DFT results

crystal  symmetry  case  method  remark  core-level S 2p binding-energy shift (relative to S on O's site at charge 0) [eV]
α-quartz silica  No. 154  S–S complex (S$_\text{O}$–S$_\text{O}$), charge 0, atom: S with 2 Si at 2.07 to 2.09 Å, part of the defect  HSE06 ΔSCF on r2SCAN geometries  such values missed their lab check, which had only other elements  -0.10